Simulation summary

Rb₃TcO₄ (I-42m, no. 121); RS-DDH; theoretical smallest direct gap 3.740 eV
Rb₂PdSSe (Cm, no. 8); DFT-r2SCAN; energy relative to the Imm2 order -0.257 meV/atom